According to HSE06, the (100) facet of Al1 Cu5 Ni2 Pt2 [C2] (6.3 Å film) has a density of states within about 0.2 eV of the Fermi level of 0.287 states/eV per atom. According to vdW-DF3-opt1, Bi1 In1 Mg2 [Pmmn] (remark: doubtful) has a density of states within about 0.2 eV of the Fermi level of 0.432 states/eV per atom. According to r2SCAN+rVV10, the (100) facet of Hf1 O4 W1 [I41md] (10.2 Å film) has a density of states within about 0.2 eV of the Fermi level of 0.269 states/eV per atom. At the PBEsol level, the (100) facet of Ir1 Sr1 Ta1 [P4/nmm] (6.8 Å film) shows a density of states within about 0.2 eV of the Fermi level of 1.386 states/eV per atom. At the BEEF-vdW level, the (110) facet of Pt3 S2 Se2 Te2 [C2/m] (11.0 Å film) shows a density of states within about 0.2 eV of the Fermi level of 0.446 states/eV per atom. According to HSE06, the (010) facet of Se6 Sn5 [C2/m] (18.4 Å film) has a density of states within about 0.2 eV of the Fermi level of 0.170 states/eV per atom. At the r2SCAN level, the (10-10) facet of Ge2 Nb3 Si1 Ti3 [P-62m] (5.9 Å film) shows a density of states within about 0.2 eV of the Fermi level of 1.082 states/eV per atom. According to HISS, Ca2AuGa [Amm2] has a density of states within about 0.2 eV of the Fermi level of 0.653 states/eV per atom and a mean Fermi velocity of 5.451 10⁵ m/s. At the HSE06 level, the (001) surface of Ti2W2C3 [C2/m] (15.4 Å film) shows a density of states within about 0.2 eV of the Fermi level of 0.299 states/eV per atom. According to optB88-vdW, the (10-10) facet of Rh3 Si1 Y2 [P63/mmc] (14.2 Å film) has a density of states within about 0.2 eV of the Fermi level of 0.614 states/eV per atom. At the PBEsol level, the (110) surface of HfAuCuZn [F-43m] (4.5 Å film) shows a density of states within about 0.2 eV of the Fermi level of 0.604 states/eV per atom. At the BEEF-vdW level, the (010) surface of CaZr5N6 [C2/m] (14.6 Å film) shows a density of states within about 0.2 eV of the Fermi level of 0.352 states/eV per atom. According to r2SCAN+SOC, the (11-20) surface of NbWSi2C4 [P3m1] (7.8 Å film) has a density of states within about 0.2 eV of the Fermi level of 0.223 states/eV per atom. According to HISS, the (010) surface of Ta6W5Mo [Immm] (20.4 Å film) has a density of states within about 0.2 eV of the Fermi level of 0.657 states/eV per atom. At the PBEsol level, MgHf2C [R3m] shows a density of states within about 0.2 eV of the Fermi level of 0.632 states/eV per atom and a mean Fermi velocity of 3.321 10⁵ m/s. According to r2SCAN, ferric oxide (Fe2O3) [R-3c] has a density of states within about 0.2 eV of the Fermi level of 0.913 states/eV per atom, a spin polarisation near the Fermi level of -33.50 % and a largest spin moment on one atom of 3.038 μB. Measurements on Fe2O3 (α, R-3c) find an ordered moment of 4.9 μB (for Fe). At the LDA level, VNi5 [C2/m] shows a density of states within about 0.2 eV of the Fermi level of 1.037 states/eV per atom. According to PBEsol, the (110) facet of Ru1 Ti1 V2 [F-43m] (4.2 Å film) has a density of states within about 0.2 eV of the Fermi level of 1.285 states/eV per atom. According to r2SCAN, the (110) facet of iron disilicide (FeSi2) [Fm-3m] (5.7 Å film) has a density of states within about 0.2 eV of the Fermi level of 0.657 states/eV per atom. At the HSE06 level, α″-Fe8N shows a density of states within about 0.2 eV of the Fermi level of 0.349 states/eV per atom, a spin polarisation near the Fermi level of -30.20 % and a largest spin moment on one atom of 3.080 μB. Measurements on it find an ordered moment of 2.8 μB (α'', powder, for Fe, 298 K, average over Fe sites, approximate, neutron diffraction). At the HLE17 level, a sheet of Fe2 Ga2 S5 [P63/mmc] (2 layers) (remark: not the ground state; doubtful: the cells may differ in a second way, such as a distortion that only some of them made, so their differences needn't come from the stated change) shows a density of states within about 0.2 eV of the Fermi level of 0.551 states/eV per atom. At the r2SCAN level, RuRh2Pt [I4/mmm] shows a density of states within about 0.2 eV of the Fermi level of 1.088 states/eV per atom and a mean Fermi velocity of 4.848 10⁵ m/s. At the vdW-DF2 level, a sheet of Te2 Ti3 [I4/mmm] (2 layers) shows a density of states within about 0.2 eV of the Fermi level of 1.068 states/eV per atom. According to PBEsol, the (11-20) surface of Rh2Co5 [R-3m] (6.4 Å film) has a density of states within about 0.2 eV of the Fermi level of 1.334 states/eV per atom, a spin polarisation near the Fermi level of -40.67 % and a largest spin moment on one atom of 1.958 μB. At the r2SCAN+SOC level, the (110) surface of CaMgLaAg [P4mm] (5.3 Å film) shows a density of states within about 0.2 eV of the Fermi level of 0.858 states/eV per atom. According to WC, the (100) facet of Ag3 Zr2 [P4/nmm] (7.0 Å film) has a density of states within about 0.2 eV of the Fermi level of 1.021 states/eV per atom. At the HSE06 level, the (10-11) facet of Cr6 W7 [R-3m] (8.2 Å film) shows a density of states within about 0.2 eV of the Fermi level of 0.614 states/eV per atom. At the optB86b-vdW level, BaGaSbF [P4/nmm] shows a density of states within about 0.2 eV of the Fermi level of 0.185 states/eV per atom. At the rMS-RPBEl level, a (110) film of Al1 Au1 Sc1 Zn1 (about 9 Å thick, with Li for the outermost Zn) shows a density of states within about 0.2 eV of the Fermi level of 0.548 states/eV per atom. At the PBEsol level, the (110) surface of Cr2Rh3Zn [P4/mmm] (6.3 Å film) shows a density of states within about 0.2 eV of the Fermi level of 1.325 states/eV per atom, a spin polarisation near the Fermi level of 47.65 % and a largest spin moment on one atom of 2.706 μB. At the HSE06 level, a (11-20) film of Al2 La1 Y4 (about 8 Å thick (on the ordered crystal's own axes)) shows a density of states within about 0.2 eV of the Fermi level of 0.906 states/eV per atom. According to optPBE-vdW, the (10-10) facet of Ag2 Ba1 In4 Pd1 [R-3m] (6.7 Å film) has a density of states within about 0.2 eV of the Fermi level of 0.452 states/eV per atom.